DFT (PBEsol) gives K4Ag2AsBi [#38] (under biaxial strain of -1.5% in the (001) plane) a volume of 31.3 Å³ per atom.